Calculations on substitutional Cl in diamond (carbon) (charge +1, spin 1, about C2v symmetry, nucleus: C with 3 C at 1.48 Å and 1 Cl at 2.03 Å, with the most spin, mean of 2 alike) with HSE06 hybrid DFT yield a principal ¹³C hyperfine value (smallest in size) of 24.1 MHz, a principal ¹³C hyperfine value (middle in size) of 24.6 MHz, a principal ¹³C hyperfine value (largest in size) of 140 MHz and a core-polarization part of the isotropic ¹³C hyperfine coupling of -46.5 MHz.

With ωB97M-V/SMD//B3LYP-D4, we obtain for peracetic acid oxidation of the Ge-H bond of the germanium model cluster Ge(GeH3)3-H in water (3 further explicit waters, etchant at 1 mol/L, one-step oxidation) (remark: this method missed its lab check; probably too high, as this functional overestimates saddles with a long O-O bond) an electronic energy of the transition state relative to the separated reactants (Ge-O forms, H-O forms, Ge-H breaks and O-O breaks) of 70.7 kJ/mol.